Simulation summary

When a Bi dopant on a Sn site in triclinic Y2SnTe4 in P-1 (site fraction 1/5) is calculated with vdW-DF3-opt1 (remark: doubtful: it includes the strain energy of another functional's geometry), the substitutional energy is 0.60 eV.